trigonal O<sub>5</sub>Sc<sub>2</sub>Zn<sub>2</sub> (P-3m1) / optPBE-vdW (remark: doubtful: it includes the strain energy of another functional's geometry) / formation energy from the elements -2.64 eV per atom
tetragonal Ni<sub>3</sub>Pt<sub>4</sub>Sn (I4/mmm) / PBEsol / lowest ω<sub>opt</sub>(Γ) (< 0 if imaginary) 78.44 cm^-1
hexagonal Ba<sub>4</sub>Nb<sub>2</sub>O<sub>9</sub> (P6<sub>3</sub>/m), Cs substitutional on Ba (site 3 of 3), substitution level 1/8 / Hartree-Fock / cell spin magnetic moment 1 μ_B / maximum site-projected spin moment 0.439 μ_B
trigonal CaTe<sub>3</sub>Y<sub>2</sub> (P-3m1), (11-20) surface plane, 10.9 Å thick film / SevenNet-0 (machine-learned potential) / specific surface energy 0.38 J/m²
TiTa2WN4 (P3m1), Nb substituting for Ta (site 1 of 2), 1 in 8 / r2SCAN / a-axis length 2.903 Å / c-axis lattice parameter 11.36 Å / mean dopant-site bond length (CN = 6) 2.226 Å / ΔV<sub>atom</sub>/V<sub>atom</sub> 0.046 %
cubic KNa<sub>2</sub>Sb (Fm-3m) / PBEsol / formation energy from the elements -0.44 eV per atom
Ti8PbO9 (R3m), close pair / PET-MAD-S 1.6 (machine-learned potential) / pair association energy (negative favors association) -0.178 eV
monoclinic MgPb<sub>2</sub>Se<sub>5</sub>Sn<sub>2</sub> (Cm) / r2SCAN / cell volume per atom 27.2 A^3/atom
trigonal ordered Ta<sub>0.5</sub>Nb<sub>0.5</sub>W<sub>2</sub> (P-3m1), (10-10) surface plane, 11.7 Å thick film / r2SCAN / specific surface energy 3.58 J/m²
tetragonal Ta<sub>8</sub>W (I4/mmm), neutral Ta vacancy (8-fold site), supercell of 27 atoms / optPBE-vdW / DOS within ~0.4 eV of E<sub>F</sub> 1.189 states/eV per atom
orthorhombic AuIr<sub>3</sub>Si<sub>4</sub>Y<sub>2</sub> (C222), neutral antisite Si on the Au sublattice, supercell of 40 atoms / r2SCAN / DOS within ~0.4 eV of E<sub>F</sub> 0.473 states/eV per atom
YGeS (I4/mmm), (100) surface, 3.7 Å film / HSE06 (remark: doubtful: it includes the strain energy of another functional's geometry) / specific surface energy 0.81 J/m²
Ca2Cu2AsSb (P-6m2), neutral As interstitial, 24-atom cell / HSE06 / DOS within ~0.4 eV of E<sub>F</sub> 0.217 states/eV per atom
high-pressure clinoenstatite (MgO<sub>3</sub>Si) (C2/c) / DD-RSH-CAM / computed max. energy gap near E<sub>F</sub> 9.169 eV / computed energy gap between occupied and unoccupied states 9.169 eV [measured: MgO3Si (enstatite, Pbca): band gap 8.8 eV (300 K, normal-incidence specular reflectance)]
GeSe, Al substitutional on Ge in a sheet, x_Al = 6.25% / LDA (remark: doubtful) / ionization energy 4.58 eV
tetragonal Al<sub>3</sub>Cr (I4/mmm), Sb substitutional on Cr, substitution level 1/8 / PBEsol / substitution energy 2.79 eV
tetragonal Na<sub>4</sub>O<sub>5</sub>U (I4/m), (001) surface plane, 4.6 Å thick film / HSE06 / average nearest-neighbor distance 2.159 Å / z<sub>max</sub> − z<sub>min</sub> of the slab's atomic positions 2.443 Å / minimum nearest-neighbour distance 1.999 Å
tetragonal AsBaPRu<sub>2</sub> (I4mm), neutral native P interstitial, supercell of 25 atoms / HSE06 / DOS within ~0.4 eV of E<sub>F</sub> 0.245 states/eV per atom
hexagonal Cu<sub>3</sub>Ti (P6<sub>3</sub>/mmc), Zn substitutional on Cu, substitution level 1/18 / PBEsol / DOS within ~0.4 eV of E<sub>F</sub> 0.882 states/eV per atom
trigonal Ni<sub>2</sub>RuSi<sub>4</sub>W<sub>2</sub> (P3m1), (11-20) surface plane, 7.8 Å thick film / HISS / DOS within ~0.2 eV of E<sub>F</sub> 0.203 states/eV per atom
tetragonal RhV<sub>7</sub> (I4/mmm), Mo substitutional on vanadium (next to 1 Rh and 13 V), substitution level 1/28 / MS1 (remark: doubtful: it includes the strain energy of another functional's geometry) / substitution energy -0.15 eV
Ag<sub>3</sub>Cu, thin film exposing the (110) face, approximately 8 Å thick, {100} in cubic notation, with zinc replacing the outermost silver / r2SCAN (remark: doubtful) / DOS within ~0.2 eV of E<sub>F</sub> 0.258 states/eV per atom
monoclinic Cd<sub>5</sub>SSe<sub>3</sub>Te<sub>2</sub>Zn (Pm) / PBEsol / polycrystalline shear wave velocity 1.704 km/s / Debye characteristic temperature from elastic data 186.9 K
hexagonal N<sub>2</sub>PSbTi<sub>4</sub> (P-6m2), Se substitutional on P, substitution level 1/4 / LDA (remark: doubtful: it includes the strain energy of another functional's geometry) / substitution energy -0.05 eV
hexagonal CuNbPt (P-6m2), (11-20) surface plane, 8.6 Å thick film / r2SCAN / DOS within ~0.2 eV of E<sub>F</sub> 0.828 states/eV per atom
triclinic Fe<sub>3</sub>Ni<sub>2</sub>PdPt (P-1) / LDA / total magnetic moment per atom 1.43 μB/atom
Br1 H1 Na2 O1 (P21/m), (010) surface, 7.4 Å film / PBEsol / electron affinity (EA) 2.08 eV
monoclinic BaP<sub>2</sub>Pd<sub>8</sub> (C2/m), (001) surface plane, 22.5 Å thick film / HISS / vacuum work function 4.84 eV
6H-BaO<sub>3</sub>Ru, As substitutional on O (site 1 of 2), substitution level 1/18 / r2SCAN / a-axis length 5.770 Å / c-axis lattice parameter 14.34 Å / mean dopant-site bond length (CN = 2) 2.330 Å / ΔV<sub>atom</sub>/V<sub>atom</sub> 4.186 %
orthorhombic CCs (Pnma), P substitutional on C (6-fold site), substitution level 1/16 / AM05 / cell spin magnetic moment 1 μ_B / maximum site-projected spin moment 0.360 μ_B
HfS<sub>2</sub>Te<sub>2</sub>Zr, neutral Te vacancy in a sheet, supercell of 36 atoms / SCAN+rVV10 (remark: doubtful) / vacuum work function 4.87 eV
triclinic Ga<sub>2</sub>SSe<sub>3</sub>Zn (P1), neutral Se vacancy (site 1 of 3), 35-atom supercell, elemental reference states / vdW-DF (remark: doubtful: it includes the strain energy of another functional's geometry) / energy of formation 2.00 eV